Calculated properties

Within PW91, InB2AlN4 (space group P3m1) is found to have a calculated band-gap energy of 0.90 eV.
KTlAl2Cl8 (potassium thallium aluminum chloride) (space group Cmmm, no. 65) was studied in RPBE, where its calculated band-gap energy equals 3.48 eV.
Within vdW-DF2, Sr5Al9 (space group R-3m) (+2% biaxial strain in the (0001) plane) is found to have a calculated band-gap energy of 0.00 eV.
A sheet of PbCrTe3 was studied in DFT (PBEsol), where its calculated band-gap energy equals 0.00 eV.